Relaxed structures from a DFT study of interstitial H near the interface of Al2O3 on Al0.25Ga0.75N(0001)

They can include metastable forms and reference structures, such as a clean host or a free molecule. Learned potentials proposed many of the starting structures, and made any amorphous part.

A periodic cell (Al142Ga112H9N150O158, charge -1), relaxed in HSE06:
571
Lattice="11.037 11.47 0 -11.92 11.47 0 -0.3357 -0.4538 23.5157" pbc="T T T"
N 3.043 12.359 0.022
N 5.131 14.653 0.049
N 0.342 21.556 0.037
N 2.529 3.99 0.128
N -0.525 4.791 0.124
N -3.634 5.491 0.071
N 0.793 10.094 0.071
N 2.084 15.471 0.125
N -0.973 16.264 0.128
N -4.08 16.973 0.067
N 0.366 1.681 0.217
N 4.707 6.299 0.205
N -4.549 8.579 0.162
N 6.914 8.6 0.189
N -7.532 9.328 0.232
N -0.093 13.153 0.212
N -3.208 13.865 0.161
N 8.285 13.867 0.161
N 4.265 17.766 0.213
N 1.732 7.079 0.29
N -1.439 7.841 0.329
N 3.94 9.335 0.259
N -2.378 10.924 0.338
N 9.109 10.923 0.328
N -5.391 11.632 0.281
N 6.088 11.638 0.326
N 1.294 18.555 0.291
N -1.885 19.316 0.326
Ga -8.924 10.621 0.731
Al 4.725 12.933 0.735
Al -6.741 12.951 0.682
Ga 1.732 13.653 0.732
Ga -4.577 15.196 0.685
Ga 6.908 15.188 0.694
Ga -0.994 2.999 0.764
Ga 1.226 5.246 0.817
Ga -1.907 5.997 0.815
Ga -4.94 6.763 0.783
Al -5.807 9.828 0.834
Ga 2.557 10.628 0.766
Ga -0.538 11.34 0.82
Ga -9.718 13.631 0.759
Ga -1.457 14.473 0.765
Ga -7.602 15.939 0.766
Ga 3.874 15.941 0.777
Ga 0.778 16.731 0.816
Ga -2.353 17.474 0.814
Ga -5.386 18.238 0.783
Ga -0.964 22.808 0.81
Al 3.482 7.577 0.853
Ga 0.352 8.351 0.859
Ga -2.818 9.09 0.903
Ga 8.663 9.096 0.902
Al 5.658 9.84 0.867
Al -3.67 12.183 0.905
Al 7.839 12.189 0.887
Al 3.046 19.06 0.87
Ga -0.089 19.826 0.854
N -6.728 12.97 2.568
N -0.955 2.962 2.715
N 4.308 4.514 2.724
N -4.953 6.782 2.737
N 6.517 6.806 2.739
N 3.392 7.569 2.739
N -5.772 9.835 2.688
N -9.001 10.644 2.654
N 2.539 10.673 2.727
N 4.72 12.867 2.679
N -9.729 13.603 2.728
N 1.701 13.642 2.707
N -1.421 14.437 2.716
N -4.518 15.216 2.683
N 6.956 15.189 2.693
N 3.869 15.965 2.735
N 1.243 5.293 2.768
N -1.866 6.008 2.769
N 0.393 8.304 2.799
N -2.745 9.083 2.818
N 8.716 9.092 2.819
N 5.65 9.895 2.753
N -0.549 11.371 2.761
N 10.929 11.372 2.752
N -3.736 12.141 2.782
N 7.791 12.153 2.765
N 0.792 16.775 2.767
N -2.313 17.487 2.767
N 2.957 19.051 2.751
N -0.065 19.769 2.795
Ga 2.558 3.947 3.348
Al 6.053 11.657 3.341
Al 2.991 12.405 3.34
Ga -6.282 14.685 3.298
Ga 5.192 14.669 3.322
Ga 2.102 15.451 3.349
Ga 0.395 1.688 3.358
Ga -0.526 4.74 3.385
Ga -3.649 5.497 3.36
Ga 4.746 6.291 3.354
Al 1.68 7.039 3.378
Ga -1.411 7.804 3.386
Ga -4.522 8.568 3.395
Ga 6.946 8.583 3.407
Ga 3.858 9.371 3.35
Ga -7.59 9.465 3.368
Ga 0.794 10.118 3.4
Ga -2.356 10.897 3.395
Ga 9.156 10.892 3.395
Al -5.573 11.625 3.377
Al -8.36 12.306 3.373
Ga -0.091 13.168 3.358
Ga -3.216 13.927 3.354
Ga 8.298 13.943 3.356
Ga -0.979 16.216 3.382
Ga -4.091 16.978 3.359
Ga 4.301 17.773 3.353
Al 1.246 18.527 3.377
Ga -1.857 19.276 3.385
Ga 0.352 21.582 3.385
H -7.155 11.21 3.997
N 6.076 11.649 5.243
N 0.3 1.725 5.32
N -2.702 2.477 5.317
N 2.538 3.987 5.305
N -0.554 4.708 5.347
N -3.669 5.543 5.316
N -6.685 6.307 5.316
N 4.791 6.317 5.314
N 1.662 7.04 5.278
N -1.445 7.838 5.339
N -7.651 9.357 5.34
N 3.837 9.389 5.303
N -10.655 10.128 5.341
N 0.825 10.128 5.347
N -5.354 11.665 5.301
N -8.555 12.402 5.32
N 2.96 12.368 5.259
N -0.131 13.193 5.318
N -3.135 13.954 5.319
N -6.28 14.683 5.272
N 5.2 14.682 5.283
N 2.1 15.446 5.303
N -0.996 16.179 5.344
N -4.113 17.016 5.315
N 1.217 18.501 5.28
N -1.889 19.309 5.338
N -4.492 8.562 5.356
N 6.985 8.564 5.359
N -2.3 10.838 5.353
N 9.168 10.84 5.35
Al -0.98 2.958 5.946
Ga -4.067 3.734 5.917
Ga 4.318 4.501 5.887
Ga 1.221 5.257 5.949
Ga -1.877 6.027 5.922
Al -4.952 6.81 5.908
Al 6.527 6.806 5.909
Ga -8.053 7.573 5.921
Ga 3.427 7.582 5.916
Ga 0.344 8.329 5.937
Al -2.749 9.088 5.929
Al 8.733 9.087 5.931
Ga -5.854 9.88 5.914
Ga 5.629 9.869 5.913
Al -8.925 10.639 5.93
Al 2.549 10.633 5.924
Ga -3.618 12.157 5.94
Ga 7.843 12.151 5.924
Ga -6.751 12.888 5.905
Ga 4.731 12.9 5.9
Ga 1.651 13.664 5.945
Al -1.419 14.432 5.945
Ga -4.512 15.199 5.912
Ga 3.877 15.977 5.89
Ga 0.777 16.725 5.949
Ga -2.319 17.497 5.921
Ga -0.093 19.801 5.933
Ga -0.087 -0.079 5.959
Ga 2.08 2.206 5.961
Ga -0.533 11.388 5.961
N 4.269 4.498 7.835
N -4.946 6.807 7.8
N 6.532 6.809 7.8
N -2.725 9.101 7.831
N 8.752 9.101 7.829
N -8.916 10.608 7.838
N 2.567 10.609 7.827
N 3.828 15.965 7.835
N -0.059 -0.048 7.923
N 2.047 2.24 7.947
N -0.984 2.908 7.862
N -4.043 3.702 7.873
N 1.25 5.232 7.931
N -1.861 6.014 7.866
N -8.048 7.615 7.883
N 3.432 7.625 7.871
N 0.348 8.318 7.889
N -5.892 9.877 7.873
N 5.585 9.878 7.863
N -0.496 11.421 7.923
N -3.623 12.181 7.906
N 7.841 12.177 7.886
N -6.76 12.921 7.867
N 4.718 12.916 7.854
N 1.617 13.699 7.926
N -1.419 14.379 7.861
N -4.483 15.173 7.872
N 0.809 16.696 7.93
N -2.303 17.484 7.865
N -0.094 19.787 7.888
Ga -6.72 6.298 8.415
Ga 4.757 6.299 8.413
Ga -4.518 8.621 8.436
Ga 6.961 8.62 8.436
Ga -6.294 14.707 8.44
Ga 5.184 14.707 8.438
Al 0.327 1.693 8.547
Al -2.731 2.452 8.459
Al 2.571 3.975 8.484
Ga -0.572 4.72 8.503
Ga -3.638 5.525 8.465
Ga 1.678 7.056 8.507
Ga -1.422 7.796 8.503
Al -7.622 9.378 8.466
Al 3.857 9.38 8.467
Ga -10.669 10.097 8.536
Ga 0.809 10.097 8.535
Ga -2.281 10.888 8.503
Ga 9.195 10.888 8.497
Ga -5.415 11.666 8.498
Ga 6.059 11.664 8.5
Ga -8.528 12.397 8.506
Ga 2.954 12.393 8.508
Al -0.112 13.162 8.541
Al -3.169 13.925 8.463
Al 2.13 15.442 8.478
Ga -1.013 16.19 8.503
Ga -4.08 16.993 8.464
Ga 1.237 18.524 8.507
Ga -1.861 19.265 8.502
N -2.703 2.473 10.343
N -6.707 6.278 10.338
N 4.77 6.281 10.335
N -3.142 13.949 10.347
N 2.654 3.986 10.397
N -3.666 5.538 10.417
N -4.537 8.699 10.375
N 6.939 8.701 10.373
N -7.624 9.415 10.368
N 3.855 9.416 10.366
N 9.215 10.885 10.447
N -6.316 14.745 10.38
N 5.162 14.741 10.376
N 2.211 15.451 10.391
N -4.109 17.01 10.416
N 0.301 1.683 10.501
N -0.602 4.7 10.477
N 1.695 7.031 10.484
N -1.415 7.761 10.454
N -10.628 10.045 10.505
N 0.853 10.046 10.503
N -2.26 10.884 10.453
N -5.456 11.679 10.468
N 6.02 11.678 10.464
N -8.553 12.364 10.484
N 2.927 12.363 10.48
N -0.137 13.154 10.496
N -1.043 16.172 10.477
N 1.252 18.499 10.485
N -1.857 19.232 10.452
Ga -4.074 3.718 10.915
Ga 1.234 5.203 10.891
Ga -4.516 15.19 10.918
Ga 0.793 16.671 10.889
Al -1.022 2.935 11.042
Al 4.384 4.565 10.988
Ga -4.973 6.869 10.957
Ga 6.505 6.869 10.956
Ga -7.981 7.599 10.967
Ga 3.497 7.599 10.969
Ga -2.73 9.109 10.999
Ga 8.749 9.109 10.997
Al -5.883 9.911 10.984
Al 5.595 9.91 10.985
Ga -6.796 12.986 11.024
Ga 4.683 12.985 11.024
Al -1.461 14.406 11.042
Al 3.942 16.032 10.985
Ga 2.086 2.232 11.062
Ga 0.341 8.257 11.144
Al -8.924 10.604 11.109
Al 2.555 10.603 11.109
Ga -3.636 12.163 11.052
Ga 7.841 12.16 11.053
Ga 1.644 13.702 11.063
Ga -0.101 19.727 11.143
Ga -1.939 6.012 11.169
Ga -11.978 11.288 11.182
Ga -0.499 11.288 11.183
Ga -2.381 17.483 11.168
H -3.589 12.201 12.593
H 7.877 12.19 12.593
O 1.152 4.991 12.722
O -4.871 7.347 12.724
O 6.607 7.351 12.722
O -6.142 9.906 12.727
O 5.335 9.908 12.727
O 6.893 14.837 12.749
O 0.715 16.458 12.72
O -7.595 7.48 12.771
O 3.883 7.483 12.773
O -2.402 8.959 12.823
O -7.181 13.494 12.848
O 4.298 13.489 12.846
O -4.585 14.84 12.752
O -7.184 16.233 12.756
O 4.293 16.228 12.753
O -2.845 20.43 12.821
O -1.074 2.978 12.869
O -8.884 10.788 12.91
O 2.594 10.789 12.907
O -1.513 14.446 12.869
O 1.879 2.43 12.99
O -2.471 6.113 13.007
O 0.239 7.875 13.049
O -0.236 10.726 12.99
O 1.438 13.897 12.989
O -2.914 17.583 13.005
O -0.204 19.343 13.049
O -0.68 22.197 12.99
Al -3.313 7.647 13.556
Al -6.229 14.853 13.629
Al 5.25 14.851 13.626
Al -3.755 19.118 13.555
Al -2.723 2.849 13.747
Al 0.514 3.558 13.665
Al -6.149 8.292 13.69
Al 5.33 8.294 13.692
Al -3.163 14.317 13.746
Al 0.072 15.03 13.665
Al 3.997 6.043 13.797
Al 0.836 6.371 13.786
Al -7.309 10.731 13.832
Al 4.168 10.734 13.832
Al 3.556 17.511 13.794
Al 0.395 17.839 13.784
Al -0.898 9.194 13.944
Al -1.338 20.665 13.942
Al -8.592 13.631 13.984
Al 2.886 13.627 13.982
Al -10.336 11.154 14.189
Al 1.142 11.152 14.19
O -0.366 5.359 14.601
O 2.413 6.172 14.647
O -3.225 12.749 14.625
O 8.252 12.748 14.62
O -0.807 16.824 14.595
O 1.972 17.637 14.644
Al -2.145 5.705 14.797
O -4.505 8.56 14.752
O 6.973 8.562 14.751
O -6.373 11.869 14.816
O 5.107 11.869 14.816
O 3.714 14.989 14.848
Al -2.588 17.174 14.793
O -6.368 6.777 14.909
O 5.11 6.782 14.912
O -7.226 9.303 14.866
O 4.25 9.306 14.866
O -7.765 14.994 14.851
O -2.454 3.955 15.048
O -1.883 7.602 14.99
O -8.818 12.159 14.997
O 2.664 12.155 14.994
O -2.895 15.424 15.047
O -2.325 19.07 14.987
O 0.442 0.8 15.062
O 0.752 9.649 15.126
O -1.993 10.195 15.114
O 9.483 10.194 15.112
O 0.003 12.269 15.064
O -5.225 14.379 15.086
O 6.256 14.378 15.082
O 0.307 21.118 15.122
Al -1.748 11.917 15.26
Al 9.73 11.916 15.256
O 0.842 3.352 15.398
Al -4.872 12.552 15.434
Al 6.609 12.552 15.433
O 0.403 14.82 15.398
O -3.954 5.85 15.535
O -4.397 17.32 15.532
Al -3.462 9.539 15.837
Al 8.016 9.539 15.837
Al -4.964 7.238 16.005
Al 6.515 7.239 16.006
Al -3.974 4.136 16.182
Al -4.416 15.607 16.183
Al -0.117 4.74 16.328
Al -0.559 16.209 16.326
Al 2.361 6.346 16.419
O -4.2 11.007 16.401
O 7.277 11.007 16.402
Al -7.404 12.221 16.357
Al 4.077 12.221 16.355
Al 1.918 17.814 16.415
Al 0.551 1.928 16.555
Al -7.447 9.024 16.555
Al 4.031 9.028 16.554
Al 0.112 13.398 16.557
Al -7.562 15.325 16.595
Al 3.913 15.323 16.589
O -8.964 8.096 16.722
O 2.516 8.099 16.728
O -1.169 1.286 16.775
O -1.729 5.689 16.817
Al 0.991 9.107 16.774
O -1.605 12.754 16.779
O -2.171 17.158 16.814
Al 0.546 20.574 16.769
O 0.746 6.138 16.87
Al -1.833 7.469 16.912
O 0.302 17.61 16.861
Al -2.274 18.938 16.907
O -3.489 8.172 16.978
O -5.762 12.798 17.034
O 5.717 12.799 17.033
O -3.932 19.64 16.976
O -8.097 13.731 17.145
O 3.381 13.73 17.141
O -6.167 7.94 17.218
O 5.311 7.948 17.221
O -5.984 15.885 17.237
O 5.492 15.877 17.232
O 3.275 5.113 17.286
O -0.671 8.774 17.302
O -7.524 10.655 17.293
O 3.952 10.659 17.297
O 2.827 16.577 17.283
O -1.116 20.244 17.298
O -0.206 3.41 17.551
O -0.642 14.88 17.551
O -2.984 3.702 17.664
O -3.423 15.17 17.664
Al -4.75 11.749 17.926
Al 6.728 11.75 17.927
Al -1.863 2.385 17.951
O -10.42 12.791 17.991
O 1.067 12.792 17.996
Al -2.304 13.852 17.952
O -9.917 9.8 18.354
O 1.561 9.803 18.364
Al -2.398 5.241 18.56
O -3.428 12.57 18.644
O 8.048 12.574 18.645
Al -2.837 16.712 18.555
Al -8.641 13.711 18.831
Al 2.83 13.706 18.822
O -1.754 7.11 18.859
Al -6.415 7.578 18.942
Al 5.06 7.589 18.944
O -2.197 18.584 18.857
Al -1.198 9.212 18.976
Al -1.649 20.676 18.974
O -5.575 10.697 19.08
O 5.897 10.708 19.086
Al -10.403 11.382 19.092
Al 1.078 11.386 19.103
Al -6.03 16.025 19.062
Al 5.446 16.011 19.054
O 2.103 3.594 19.205
Al 2.924 5.219 19.247
O -7.742 8.725 19.247
O -2.795 10.017 19.207
O 8.673 10.018 19.208
Al -7.397 10.565 19.21
Al 4.078 10.57 19.215
O -0.635 10.925 19.189
O 1.664 15.06 19.216
Al 2.483 16.689 19.246
O -1.082 22.389 19.177
Al 0.277 3.364 19.336
O 4.642 5.927 19.299
O 3.734 8.735 19.262
Al -0.167 14.837 19.338
O 4.205 17.383 19.291
O 1.682 6.564 19.36
O 1.238 18.029 19.353
O -0.924 2.062 19.48
O -0.835 4.842 19.491
Al 1.937 8.367 19.532
O -8.524 11.992 19.457
O 2.951 11.995 19.471
O -1.366 13.533 19.482
O -7.135 14.675 19.532
O 4.345 14.66 19.536
O -1.275 16.315 19.486
Al 1.498 19.834 19.519
O -3.952 5.109 19.576
Al -2.078 11.862 19.57
Al 9.401 11.861 19.565
O -4.385 16.593 19.572
Al -0.188 6.57 19.695
Al -4.368 9.597 19.719
Al 7.101 9.607 19.73
Al -0.631 18.041 19.693
O -4.985 8.007 19.799
O 6.482 8.019 19.811
O -0.33 19.894 19.95
O 0.111 8.426 19.958
O -10.343 11.118 21.001
O 1.138 11.124 21.022
O 0.545 3.53 21.217
O 3.042 5.033 21.177
O -7.505 10.522 21.169
O 3.974 10.531 21.192
O -5.206 13.488 21.207
O 6.27 13.479 21.234
O 0.1 15.005 21.22
O 2.601 16.507 21.175
O -9.437 8.585 21.332
O 2.038 8.591 21.349
O -2.641 11.994 21.293
O 8.839 11.995 21.289
O -8.528 13.671 21.402
O 2.957 13.672 21.43
Al -6.697 14.337 21.426
Al 4.779 14.328 21.432
O -6.129 16.169 21.404
O 5.344 16.151 21.427
O -2.544 3.763 21.48
Al -3.892 5.038 21.52
O -0.67 6.282 21.458
O -4.245 9.665 21.486
O 7.221 9.679 21.498
Al -8.747 11.841 21.538
O -2.989 15.238 21.483
Al -4.333 16.519 21.516
O -1.121 17.752 21.455
O -3.459 6.832 21.596
O -6.662 7.551 21.582
O 4.81 7.563 21.6
O -1.465 9.197 21.63
Al 0.464 9.521 21.638
Al 2.733 11.845 21.556
O -3.915 18.318 21.605
O -1.918 20.662 21.605
Al 0.023 20.984 21.616
Al -0.888 4.461 21.727
Al -4.855 7.979 21.746
Al -1.334 15.933 21.732
Al 2.235 3.548 21.762
Al 6.612 7.995 21.761
Al -3.6 13.508 21.783
Al 7.887 13.508 21.783
Al 1.793 15.027 21.758
Al 4.46 5.816 21.855
Al -7.815 8.916 21.892
Al 3.659 8.925 21.91
Al 4.019 17.282 21.866
Al -1.856 7.455 22.02
Al -2.746 10.393 22.036
Al 8.737 10.393 22.026
Al -2.304 18.929 22.017
H 0.038 1.21 22.714
H -0.438 12.676 22.709
H 1.364 6.645 22.787
H -5.682 11.152 22.774
H 5.782 11.164 22.818
H 0.937 18.127 22.788
N -8.766 11.901 23.502
N -6.68 14.225 23.506
